DFT results

Ca3Al3N5 (calcium aluminum nitride) (P-1) by r2SCAN -> V/N 13.2 A^3/atom
VCoP (vanadium cobalt phosphide) (Pnma) by r2SCAN -> V/N 11.4 A^3/atom
BaAg6F12 (barium silver fluoride) (R-3m) by r2SCAN -> V/N 14.6 A^3/atom
AuSbTe (C2/c) by r²SCAN+rVV10 -> V/N 27.2 A^3/atom